DFT results

Q: What does r2SCAN+SOC give for Se substituting for P in Ti4P3 (space group I-43d) (1 in 12)?
A: The substitution energy E_sub is 0.77 eV.

Q: What does AM05 give for a germanium-for-antimony substitution (next to 4 Ga) in GaAlAsSb (space group P3m1) (1 out of 9) (remark: doubtful: it includes the strain energy of another functional's geometry)?
A: The substitution energy E_sub is 0.36 eV.